First-principles data

We ran r2SCAN+rVV10 on the 2D heterostructure CdCl₂/SnS₂ and found that its interlayer binding energy per unit area is 10.3 meV Å⁻², its d_int is 3.38 Å and its interface dipole is -0.0381 eV.
When In2Se3-up on MgPSe3 is calculated with r2SCAN+rVV10, the interlayer binding energy per unit area is 12.2 meV Å⁻², the d_int is 3.56 Å and the interface dipole is 0.0902 eV.
When the 2D heterostructure CH/Mo₀.₂₅W₀.₇₅Te₂ is calculated with r2SCAN+rVV10, the interlayer binding energy per unit area is 15.0 meV Å⁻², the d_int is 3.06 Å and the interface dipole is -0.0766 eV.
When WSe2 on BiITe is calculated with r2SCAN+rVV10, the interlayer binding energy per unit area is 14.0 meV Å⁻², the d_int is 3.63 Å and the interface dipole is -0.0140 eV.
We ran r2SCAN+rVV10 on the 2D heterostructure WTeSe/HfSe₂ and found that its interlayer binding energy per unit area is 15.6 meV Å⁻², its d_int is 3.48 Å and its interface dipole is -0.0509 eV.
We ran r2SCAN+rVV10 on the 2D heterostructure ZrSe₃/PbI₂ and found that its interlayer binding energy per unit area is 11.4 meV Å⁻², its d_int is 3.65 Å and its interface dipole is 0.0209 eV.
We ran r2SCAN+rVV10 on the 2D heterostructure Bi₂Te₃/MoTe₂ (remark: unreliable, as it has next to no gap) and found that its interlayer binding energy per unit area is 15.5 meV Å⁻², its d_int is 3.74 Å and its interface dipole is 0.0639 eV.
When the 2D heterostructure SrFI/WTeS is calculated with r2SCAN+rVV10, the interlayer binding energy per unit area is 12.3 meV Å⁻², the d_int is 3.61 Å and the interface dipole is -0.0973 eV.